compound & space group & functional & remark & formation energy [eV/atom] \\
\hline
RhCu2Al3 & P4/mmm & DFT (r2SCAN) & - & -0.53 \\
Zr2NiGeSi & C2/m & DFT-LDA & doubtful: it includes the strain energy of another functional's geometry & -0.95 \\